DFT (r2SCAN) run on Ag on the Si site at the (110) twin boundary in MnP-type NiSi, substituting for Si 1.0 Å from the boundary plane, one solute atom per 0.68 nm² (remark: not checked against measurements) finished: energy of the segregated solute minus that of the solute on a substitutional site in bulk NiSi = 0.15 eV